Simulation summary

compound, space group, functional, remark, mixing enthalpy with respect to P6/mmm NbAl₂ and P6/mmm ZrAl₂ [meV/atom]
ZrNbAl4, P6/mmm, HISS+SOC, doubtful: the cell and its end members may not have kept one structure, 47.22